Computed values

Ba2Sr4Ca5 in C2/m by r²SCAN → bare plasma frequency ωpl 1.32 eV, root-mean-square Fermi velocity 2.02 ×10⁵ m/s, figure of merit ρ0λ 62.5 ×10⁻¹⁶ Ω m², lowest plasma frequency ωp 1.03 eV, highest plasma frequency ωp in any direction 1.65 eV, resistivity–mean free path product along the best axis 41.7 ×10⁻¹⁶ Ω m²
Fe1 Ni1 Pd6 in P4/mmm, No. 123 by r²SCAN → bare plasma frequency ωpl 5.59 eV, root-mean-square Fermi velocity 4.52 ×10⁵ m/s, figure of merit ρ0λ 10.0 ×10⁻¹⁶ Ω m², lowest plasma frequency ωp 5.48 eV, highest plasma frequency ωp in any direction 5.65 eV, resistivity–mean free path product along the best axis 9.77 ×10⁻¹⁶ Ω m²
Dy4Co3Ga16 in P4/mmm by r²SCAN → bare plasma frequency ωpl 2.74 eV, root-mean-square Fermi velocity 5.65 ×10⁵ m/s, figure of merit ρ0λ 39.4 ×10⁻¹⁶ Ω m², lowest plasma frequency ωp 1.56 eV, highest plasma frequency ωp in any direction 3.17 eV, resistivity–mean free path product along the best axis 30.2 ×10⁻¹⁶ Ω m²
Dy5 Tl3 in P6_3/mcm, No. 193 by r²SCAN → bare plasma frequency ωpl 1.77 eV, root-mean-square Fermi velocity 1.81 ×10⁵ m/s, figure of merit ρ0λ 32.4 ×10⁻¹⁶ Ω m², lowest plasma frequency ωp 1.62 eV, highest plasma frequency ωp in any direction 2.04 eV, resistivity–mean free path product along the best axis 24.0 ×10⁻¹⁶ Ω m²
Al2 Mg2 Pd3 in R-3m, No. 166 by r²SCAN → bare plasma frequency ωpl 5.61 eV, root-mean-square Fermi velocity 8.64 ×10⁵ m/s, figure of merit ρ0λ 13.9 ×10⁻¹⁶ Ω m², lowest plasma frequency ωp 4.89 eV, highest plasma frequency ωp in any direction 5.94 eV, resistivity–mean free path product along the best axis 12.8 ×10⁻¹⁶ Ω m²
Cs4 Np3 Pa1 S12 in Im-3m, No. 229 by r2SCAN+rVV10 → bare plasma frequency ωpl 1.16 eV, root-mean-square Fermi velocity 2.64 ×10⁵ m/s, figure of merit ρ0λ 97.7 ×10⁻¹⁶ Ω m², charge-current spin polarization Pj 100 %
Al4 Mg1 in Immm, No. 71 by r²SCAN → bare plasma frequency ωpl 10.26 eV, root-mean-square Fermi velocity 13.6 ×10⁵ m/s, figure of merit ρ0λ 6.66 ×10⁻¹⁶ Ω m², lowest plasma frequency ωp 10.08 eV, highest plasma frequency ωp in any direction 10.57 eV, resistivity–mean free path product along the best axis 6.26 ×10⁻¹⁶ Ω m²
Al3 Au8 Cu2 in Cmmm, No. 65 by r²SCAN → bare plasma frequency ωpl 6.40 eV, root-mean-square Fermi velocity 9.31 ×10⁵ m/s, figure of merit ρ0λ 11.8 ×10⁻¹⁶ Ω m², lowest plasma frequency ωp 5.13 eV, highest plasma frequency ωp in any direction 7.43 eV, resistivity–mean free path product along the best axis 9.29 ×10⁻¹⁶ Ω m²
Cu3 Ni4 Ti2 in P-3m1, No. 164 by r²SCAN → bare plasma frequency ωpl 3.13 eV, root-mean-square Fermi velocity 3.28 ×10⁵ m/s, figure of merit ρ0λ 17.9 ×10⁻¹⁶ Ω m², lowest plasma frequency ωp 2.50 eV, highest plasma frequency ωp in any direction 3.40 eV, resistivity–mean free path product along the best axis 15.4 ×10⁻¹⁶ Ω m²
Au3 Mg1 Pd2 in P-1, No. 2 by r²SCAN → bare plasma frequency ωpl 6.00 eV, root-mean-square Fermi velocity 8.64 ×10⁵ m/s, figure of merit ρ0λ 12.3 ×10⁻¹⁶ Ω m², lowest plasma frequency ωp 5.50 eV, highest plasma frequency ωp in any direction 6.46 eV, resistivity–mean free path product along the best axis 11.0 ×10⁻¹⁶ Ω m²
Ni3 Sc4 Zn1 in P4/mmm, No. 123 by r²SCAN → bare plasma frequency ωpl 5.31 eV, root-mean-square Fermi velocity 5.05 ×10⁵ m/s, figure of merit ρ0λ 8.99 ×10⁻¹⁶ Ω m², lowest plasma frequency ωp 5.19 eV, highest plasma frequency ωp in any direction 5.37 eV, resistivity–mean free path product along the best axis 8.81 ×10⁻¹⁶ Ω m²
Al5 Fe1 Ir4 in P4/mmm, No. 123 by r²SCAN → bare plasma frequency ωpl 4.50 eV, root-mean-square Fermi velocity 8.30 ×10⁵ m/s, figure of merit ρ0λ 21.4 ×10⁻¹⁶ Ω m², lowest plasma frequency ωp 3.49 eV, highest plasma frequency ωp in any direction 4.93 eV, resistivity–mean free path product along the best axis 17.9 ×10⁻¹⁶ Ω m²